First-principles data

At the r²SCAN level, Cu3IrNi12 (P4/mmm) shows an electric field gradient (EFG) V_zz at iridium nuclei of -2.47 ×10²¹ V/m², a η_Q(Ir) of 0.00, a magnitude of the Ir quadrupole coupling constant of 48.7 MHz and a maximum iridium nuclear quadrupole resonance (NQR) frequency of 24.4 MHz. According to r2SCAN+rVV10, AgAuP2Rb4 (C2/m) has an electric field gradient (EFG) V_zz at gold nuclei of -58.2 ×10²¹ V/m², a η_Q(Au) of 0.09, a magnitude of the Au quadrupole coupling constant of 770 MHz and a maximum gold nuclear quadrupole resonance (NQR) frequency of 386 MHz.